{"compound": "orthorhombic ordered Sn₀.₅Ge₀.₅S₀.₅Se₀.₅", "space_group": "Pmmn", "method": "optB88-vdW", "formation energy [eV per atom]": -0.43}
{"compound": "orthorhombic ordered Sn₀.₂₅Ge₀.₂₅Si₀.₅O₂", "space_group": "Immm", "method": "r2SCAN meta-GGA", "formation energy [eV per atom]": -2.25}